Simulation summary

At the HSE06 level, SiSn [I4̄, #82] shows a volume of 27 Å3/atom.

At the r2SCAN level, Sc3RuIr2Al3 [P-62m] (-1.2% uniaxial strain along [0001]) shows a volume of 17 Å3/atom.

At the r2SCAN level, BiAlPAs [Pmm2, #25] shows a volume of 27 Å3/atom.

According to PBEsol, orthorhombic LaLuO₃ has a hole effective mass (harmonic mean over directions) of 1.098 m_e.